Computed values

## amorphous InGaZnO4 (cooled at 3 K/ps), Ga atom (neighbours O at 1.80, 1.81 and 1.86 Å; H at 1.67 Å; nearest metal Zn at 3.05 Å; 1.67 Å from the defect) at an O vacancy holding two H (charge +2; as one H on metal and a hydroxyl; the missing O was bonded to 2 In, 1 Ga and 1 Zn; nearest metals Ga at 1.9 Å, Zn at 2.1 Å, In at 2.3 Å, In at 2.5 Å and Zn at 3.3 Å)
r²SCAN results
remark: not checked against measurements; a learned potential made the glass; without the cell's charged background, about 0.2 eV higher per unit of positive charge; with the core hole its sign may differ
Ga 1s binding energy shift in the initial-state approximation, relative to the Ga mean in the pristine film: 0.69 eV
change in the atom's initial-state Ga 1s binding energy on introducing the defect: 0.88 eV

## amorphous Ga2O3, Ga atom (bonded to 6 O; to 5 O without the defect; 3.71 Å from the defect) at an O vacancy (charge 0; the missing O was bonded to 3 Ga; nearest metals Ga at 1.4 Å, Ga at 1.5 Å, Ga at 2.3 Å, Ga at 3.2 Å and Ga at 3.6 Å)
r²SCAN results
remark: not checked against measurements; a learned potential made the glass; with the core hole its sign may differ
Ga 1s binding energy shift in the initial-state approximation, relative to the Ga mean in the pristine film: -0.57 eV
change in the atom's initial-state Ga 1s binding energy on introducing the defect: -0.38 eV

## amorphous In-Ga-Zn oxide (In:Ga:Zn = 1:3:2), Ga atom (bonded to 4 O; 3.84 Å from the defect) at an O vacancy (charge +2; the missing O was bonded to 2 Ga and 1 Zn; nearest metals Ga at 2.3 Å, Zn at 2.7 Å, Ga at 3.2 Å, Ga at 3.4 Å and Zn at 3.5 Å)
r²SCAN results
remark: not checked against measurements; a learned potential made the glass; without the cell's charged background, about 0.2 eV higher per unit of positive charge; with the core hole its sign may differ
Ga 1s binding energy shift in the initial-state approximation, relative to the Ga mean in the pristine film: 0.15 eV
change in the atom's initial-state Ga 1s binding energy on introducing the defect: 0.05 eV

## amorphous In-Ga-Zn oxide (In:Ga:Zn = 1:2:1), Ga atom (bonded to 4 O; 3.41 Å from the defect) at interstitial H (charge -1; as a hydroxyl; nearest metals Zn at 2.4 Å, Ga at 2.5 Å, Zn at 2.6 Å, Ga at 2.7 Å and Zn at 2.7 Å)
r²SCAN results
remark: not checked against measurements; a learned potential made the glass; it may ionize in a larger cell; metals trap two of the electrons, and in HSE06 such forms are almost never as stable as charge +1; without the cell's charged background, about 0.2 eV higher per unit of positive charge; with the core hole its sign may differ
Ga 1s binding energy shift in the initial-state approximation, relative to the Ga mean in the pristine film: 0.04 eV
change in the atom's initial-state Ga 1s binding energy on introducing the defect: -0.14 eV

## amorphous Ga-Zn oxide (Ga:Zn = 5:1), Ga atom (bonded to 4 O; 3.85 Å from the defect) (the higher in shift of 2 such) at interstitial H (charge +1; as a hydroxyl; nearest metals Ga at 2.5 Å, Ga at 2.5 Å, Zn at 2.6 Å, Zn at 2.9 Å and Ga at 3.1 Å)
r²SCAN results
remark: not checked against measurements; a learned potential made the glass; without the cell's charged background, about 0.2 eV higher per unit of positive charge; with the core hole its sign may differ
Ga 1s binding energy shift in the initial-state approximation, relative to the Ga mean in the pristine film: -0.07 eV
change in the atom's initial-state Ga 1s binding energy on introducing the defect: 0.18 eV

## amorphous In-Ga-Zn-O (In:Ga:Zn = 2:1:1), Ga atom (bonded to 4 O; 3.26 Å from the defect) at an O vacancy holding two H (charge +2; as one H on metal and a hydroxyl; the missing O was bonded to 1 In, 1 Ga and 2 Zn; nearest metals In at 1.8 Å, Zn at 2.0 Å, Zn at 2.2 Å, Ga at 2.4 Å and Zn at 3.6 Å)
r²SCAN results
remark: not checked against measurements; a learned potential made the glass; without the cell's charged background, about 0.2 eV higher per unit of positive charge; with the core hole its sign may differ
Ga 1s binding energy shift in the initial-state approximation, relative to the Ga mean in the pristine film: 0.24 eV
change in the atom's initial-state Ga 1s binding energy on introducing the defect: 0.34 eV